Simulation summary

V3SCl7 (space group No. 8) | r2SCAN+U+rVV10 | energy of formation: -1.4 eV per atom
Mg2HgZnSe4 (space group No. 121) | r2SCAN+rVV10 | energy of formation: -1.0 eV per atom
Al3.5Co0.5C3 (space group No. 166), disordered solid solution | r²SCAN | energy of formation: -0.1 eV per atom
Y6MnGe2S14 (space group P3) | r²SCAN | energy of formation: -1.8 eV per atom
GexMg1−xSe (x = 0.875) (space group No. 71), disordered solid solution | r2SCAN+rVV10 (remark: The cell didn't keep the structure that is given, since the atoms of one kind of site moved 0.17 Å together, so its values are those of a distorted form; The semilocal gap was 0.09 eV narrower at other k-points than at the end members' valleys, so the gap is too wide by about that) | energy of formation: -0.3 eV per atom
Bi2FeO6 (space group No. 136) | r2SCAN+U | energy of formation: -1.2 eV per atom
GdxBi1−xVO4 (x = 0.75) (space group No. 141), disordered solid solution | r²SCAN | energy of formation: -3.0 eV per atom
TlAgO2 (space group No. 166) | r²SCAN | energy of formation: -0.6 eV per atom